triclinic Li3Sc2VO6 in P-1, #2 was studied in r2SCAN+U, where its ⟨V_Bader⟩(Li) equals 3.1 Å3, its ⟨V_Bader⟩(Sc) equals 8.1 Å3, its ⟨V_Bader⟩(V) equals 8.0 Å3 and its ⟨V_Bader⟩(O) equals 14.0 Å3.

tetragonal RbAgC2 in P4/mmm, #123 was studied in r2SCAN, where its ⟨V_Bader⟩(Rb) equals 30.2 Å3, its ⟨V_Bader⟩(Ag) equals 37.3 Å3 and its ⟨V_Bader⟩(C) equals 18.3 Å3.

Within r2SCAN+rVV10, triclinic C13H16N4O3 in P-1, #2 is found to have a ⟨V_Bader⟩(C) of 8.2 Å3, a ⟨V_Bader⟩(H) of 6.0 Å3, a ⟨V_Bader⟩(O) of 14.8 Å3 and a ⟨V_Bader⟩(N) of 16.7 Å3.

Within r2SCAN+rVV10, SrUBr6 in C2/c is found to have a ⟨V_Bader⟩(Sr) of 19.6 Å3, a ⟨V_Bader⟩(U) of 20.0 Å3 and a ⟨V_Bader⟩(Br) of 42.1 Å3.

Within r2SCAN+rVV10, tetragonal Sr2Rh3AuBi4 in P-4m2, #115 is found to have a ⟨V_Bader⟩(Sr) of 20.1 Å3, a ⟨V_Bader⟩(Rh) of 23.8 Å3, a ⟨V_Bader⟩(Au) of 26.0 Å3 and a ⟨V_Bader⟩(Bi) of 27.2 Å3.

Within r2SCAN+rVV10, monoclinic Sb2AsSe2 in C2/m, #12 is found to have a ⟨V_Bader⟩(Sb) of 25.1 Å3, a ⟨V_Bader⟩(As) of 25.6 Å3 and a ⟨V_Bader⟩(Se) of 28.6 Å3.

ScTaRh2Sb2 in Pmn21 was studied in r2SCAN, where its ⟨V_Bader⟩(Sc) equals 11.3 Å3, its ⟨V_Bader⟩(Ta) equals 15.7 Å3, its ⟨V_Bader⟩(Rh) equals 21.4 Å3 and its ⟨V_Bader⟩(Sb) equals 25.1 Å3.

Within r2SCAN, trigonal ScAlWO6 in P-31c, #163 is found to have a ⟨V_Bader⟩(Sc) of 8.7 Å3, a ⟨V_Bader⟩(Al) of 3.1 Å3, a ⟨V_Bader⟩(W) of 8.4 Å3 and a ⟨V_Bader⟩(O) of 12.7 Å3.

rhombohedral TlAg2RhF6 in R-3, #148 was studied in r2SCAN, where its ⟨V_Bader⟩(Tl) equals 26.3 Å3, its ⟨V_Bader⟩(Ag) equals 20.4 Å3, its ⟨V_Bader⟩(Rh) equals 11.7 Å3 and its ⟨V_Bader⟩(F) equals 12.9 Å3.

Within r2SCAN, trigonal ordered Ba0.5Sr0.5PdGa in P-3m1, #164 is found to have a ⟨V_Bader⟩(Ba) of 28.5 Å3, a ⟨V_Bader⟩(Sr) of 19.9 Å3, a ⟨V_Bader⟩(Pd) of 29.8 Å3 and a ⟨V_Bader⟩(Ga) of 23.5 Å3.

Within r2SCAN+U, MnTiMoO6 in P42nm is found to have a ⟨V_Bader⟩(Mn) of 7.9 Å3, a ⟨V_Bader⟩(Ti) of 6.8 Å3, a ⟨V_Bader⟩(Mo) of 9.2 Å3 and a ⟨V_Bader⟩(O) of 12.0 Å3.

orthorhombic MoPt3Si4 in Pnma, #62 was studied in r2SCAN, where its ⟨V_Bader⟩(Mo) equals 14.7 Å3, its ⟨V_Bader⟩(Pt) equals 19.6 Å3 and its ⟨V_Bader⟩(Si) equals 11.2 Å3.

Within r2SCAN+U, monoclinic NaAg2CrCl6 in P2_1/c, #14 is found to have a ⟨V_Bader⟩(Na) of 9.1 Å3, a ⟨V_Bader⟩(Ag) of 20.2 Å3, a ⟨V_Bader⟩(Cr) of 9.2 Å3 and a ⟨V_Bader⟩(Cl) of 26.6 Å3.

orthorhombic lead metavanadate in Pnma, #62 was studied in r2SCAN, where its ⟨V_Bader⟩(Pb) equals 19.5 Å3, its ⟨V_Bader⟩(V) equals 6.8 Å3 and its ⟨V_Bader⟩(O) equals 13.5 Å3.

orthorhombic Gd2Rh2Cd in Immm, #71 was studied in r2SCAN, where its ⟨V_Bader⟩(Gd) equals 18.3 Å3, its ⟨V_Bader⟩(Rh) equals 24.4 Å3 and its ⟨V_Bader⟩(Cd) equals 21.6 Å3.

tetragonal RhPdBi in P4/nmm, #129 was studied in r2SCAN, where its ⟨V_Bader⟩(Rh) equals 16.2 Å3, its ⟨V_Bader⟩(Pd) equals 19.1 Å3 and its ⟨V_Bader⟩(Bi) equals 21.1 Å3.

Within r2SCAN, rhombohedral Y2Co15Ni2 in R-3m, #166 is found to have a ⟨V_Bader⟩(Y) of 14.0 Å3, a ⟨V_Bader⟩(Co) of 12.5 Å3 and a ⟨V_Bader⟩(Ni) of 11.9 Å3.

tetragonal pentacopper silicide in P4/mmm, #123 was studied in r2SCAN, where its ⟨V_Bader⟩(Cu) equals 11.4 Å3 and its ⟨V_Bader⟩(Si) equals 13.0 Å3.

Sc5Hf2Zr5 in P-1 was studied in r2SCAN, where its ⟨V_Bader⟩(Sc) equals 14.5 Å3, its ⟨V_Bader⟩(Hf) equals 34.7 Å3 and its ⟨V_Bader⟩(Zr) equals 28.2 Å3.

rhombohedral La4Cd2TlIn in R-3m, #166 was studied in r2SCAN, where its ⟨V_Bader⟩(La) equals 26.8 Å3, its ⟨V_Bader⟩(Cd) equals 32.4 Å3, its ⟨V_Bader⟩(Tl) equals 38.0 Å3 and its ⟨V_Bader⟩(In) equals 37.4 Å3.

Within r2SCAN+rVV10, orthorhombic C3H8ON2 in P2_12_12, #18 is found to have a ⟨V_Bader⟩(C) of 7.2 Å3, a ⟨V_Bader⟩(H) of 5.7 Å3, a ⟨V_Bader⟩(O) of 16.8 Å3 and a ⟨V_Bader⟩(N) of 14.0 Å3.

Within r2SCAN+U, orthorhombic LaNpF6 in Amm2, #38 is found to have a ⟨V_Bader⟩(La) of 16.8 Å3, a ⟨V_Bader⟩(Np) of 17.3 Å3 and a ⟨V_Bader⟩(F) of 12.4 Å3.

C16H11Cl2CuN3O2 in P-1 was studied in r2SCAN+rVV10, where its ⟨V_Bader⟩(Cu) equals 11.0 Å3, its ⟨V_Bader⟩(C) equals 9.7 Å3, its ⟨V_Bader⟩(O) equals 16.7 Å3, its ⟨V_Bader⟩(N) equals 11.4 Å3, its ⟨V_Bader⟩(H) equals 6.0 Å3 and its ⟨V_Bader⟩(Cl) equals 31.3 Å3.

tetragonal titanium dioxide in I4/mmm, #139 was studied in r2SCAN, where its ⟨V_Bader⟩(Ti) equals 7.1 Å3 and its ⟨V_Bader⟩(O) equals 14.0 Å3.

Within r2SCAN, α-dysprosium disilicate is found to have a ⟨V_Bader⟩(Dy) of 13.2 Å3, a ⟨V_Bader⟩(Si) of 2.8 Å3 and a ⟨V_Bader⟩(O) of 14.1 Å3.

trigonal Mg3Cu8In in P3m1, #156 was studied in r2SCAN, where its ⟨V_Bader⟩(Mg) equals 6.0 Å3, its ⟨V_Bader⟩(Cu) equals 16.4 Å3 and its ⟨V_Bader⟩(In) equals 20.3 Å3.

tetragonal ordered Zr0.8Ti0.2Rh in P4/mmm, #123 was studied in r2SCAN, where its ⟨V_Bader⟩(Zr) equals 13.6 Å3, its ⟨V_Bader⟩(Ti) equals 9.5 Å3 and its ⟨V_Bader⟩(Rh) equals 21.2 Å3.

Within r2SCAN, cubic Ta4Pd2N in Fd-3m, #227 is found to have a ⟨V_Bader⟩(Ta) of 14.8 Å3, a ⟨V_Bader⟩(Pd) of 17.7 Å3 and a ⟨V_Bader⟩(N) of 10.4 Å3.

Within r2SCAN, hexagonal Ti6Sn5 is found to have a ⟨V_Bader⟩(Ti) of 12.8 Å3 and a ⟨V_Bader⟩(Sn) of 26.9 Å3.

monoclinic Ca6PtAg3 in P2_1/m, #11 was studied in r2SCAN, where its ⟨V_Bader⟩(Ca) equals 18.2 Å3, its ⟨V_Bader⟩(Pt) equals 43.0 Å3 and its ⟨V_Bader⟩(Ag) equals 46.9 Å3.

Within r2SCAN+rVV10, C6H14F2MoN2O4 in C2/c is found to have a ⟨V_Bader⟩(N) of 11.3 Å3, a ⟨V_Bader⟩(H) of 5.8 Å3, a ⟨V_Bader⟩(Mo) of 9.0 Å3, a ⟨V_Bader⟩(C) of 8.4 Å3, a ⟨V_Bader⟩(O) of 16.3 Å3 and a ⟨V_Bader⟩(F) of 15.6 Å3.

Within r2SCAN, trigonal Pb2(BO3)Br in P321, #150 is found to have a ⟨V_Bader⟩(Pb) of 27.0 Å3, a ⟨V_Bader⟩(B) of 1.5 Å3, a ⟨V_Bader⟩(O) of 15.7 Å3 and a ⟨V_Bader⟩(Br) of 40.8 Å3.